Simulation summary

Q: What does r2SCAN+rVV10 shifted to the HSE06 gap give for PaLi2Br6 (P-31c, no. 163)?
A: The threshold energy for direct absorption of 1 per micrometer is 3.37 eV, the computed excess of the optical onset over the energy gap is 0.05 eV, the threshold energy for direct absorption of 10 per micrometer is 5.85 eV, the absorption coefficient at 589 nm from direct transitions is 0.00 per μm and the ideal PCE at 0.5 μm absorber thickness (direct transitions only) is 0.5 %.